Ta6Mo5Fe [Immm] by PBEsol+DMFT at 600 K with a fixed double counting, paramagnetic => band gap of the paramagnetic state from DMFT 0.0 eV, DMFT mass renormalization 1.12, coefficient of the T-linear electronic heat capacity per formula unit in DMFT 19.0 mJ/(mol K²), equal-time local moment from DMFT 1.808 Bohr magnetons, long-lived local magnetic moment (DMFT) 0.23 Bohr magnetons
FeCo3Al2 [P4/mmm] by PBEsol+DMFT at 600 K with a fixed double counting, paramagnetic => band gap of the paramagnetic state from DMFT 0.0 eV, max. local √⟨m_z²⟩ (DMFT) 2.77 Bohr magnetons, largest long-lived local moment along one axis in paramagnetic DMFT 2.50 Bohr magnetons
MnFe3Si4 [R3], double counting: fixed, bands: r2scan, kelvin: 600 by r2SCAN+DMFT at 600 K with a fixed double counting, paramagnetic => band gap of the paramagnetic state from DMFT 0.0 eV
MgMo2O4 [Fd-3m], u: 4.2, j: 0.64, double counting: following, bands: pbesol, kelvin: 600 by PBEsol+DMFT at 600 K with U = 4.2 eV and J = 0.64 eV, paramagnetic => band gap of the paramagnetic state from DMFT 1.17 eV, largest long-lived local moment along one axis in paramagnetic DMFT 2.65 Bohr magnetons, max. local √⟨m_z²⟩ (DMFT) 2.85 Bohr magnetons
Ti3Zn2O [P4132] by r2SCAN+DMFT at 600 K with a fixed double counting, paramagnetic => band gap of the paramagnetic state from DMFT 0.0 eV, DMFT mass renormalization 1.28, coefficient of the T-linear electronic heat capacity per formula unit in DMFT 17.8 mJ/(mol K²), equal-time local moment from DMFT 1.626 Bohr magnetons, long-lived local magnetic moment (DMFT) 0.26 Bohr magnetons
orthorhombic TiNiSi [Pnma] by r2SCAN+DMFT at 600 K with a fixed double counting, paramagnetic => band gap of the paramagnetic state from DMFT 0.0 eV, max. local √⟨m_z²⟩ (DMFT) 1.60 Bohr magnetons, largest long-lived local moment along one axis in paramagnetic DMFT 0.08 Bohr magnetons
CrGa4 [Im-3m] by PBEsol+DMFT at 600 K with a fixed double counting, paramagnetic => band gap of the paramagnetic state from DMFT 0.0 eV, DMFT mass renormalization 1.24, coefficient of the T-linear electronic heat capacity per formula unit in DMFT 1.4 mJ/(mol K²), max. local √⟨m_z²⟩ (DMFT) 1.94 Bohr magnetons, largest long-lived local moment along one axis in paramagnetic DMFT 0.10 Bohr magnetons
antiperovskite Co3CuN, double counting: fixed, bands: pbesol, kelvin: 600 by PBEsol+DMFT at 600 K with no U on the anions and a fixed double counting, paramagnetic => band gap of the paramagnetic state from DMFT 0.0 eV, DMFT mass renormalization 2.59, coefficient of the T-linear electronic heat capacity per formula unit in DMFT 96.2 mJ/(mol K²), largest long-lived local moment along one axis in paramagnetic DMFT 0.76 Bohr magnetons, max. local √⟨m_z²⟩ (DMFT) 1.56 Bohr magnetons